DFT results

With rev-vdW-DF2, we obtain for Ti(N(CH3)2)2Cl2 adsorbed on Si-terminated C54-TiSi2(111) a shortest titanium-titanium bond from adsorbate to surface of 2.79 Å, a shortest Ti–Si bond length between adsorbate and surface of 2.79 Å, a shortest N–Si bond length between adsorbate and surface of 1.85 Å, a longest titanium-nitrogen bond length in the adsorbate of 2.30 Å, a longest carbon-nitrogen bond length in the adsorbate of 1.49 Å and a longest titanium-chlorine bond length in the adsorbate of 2.27 Å.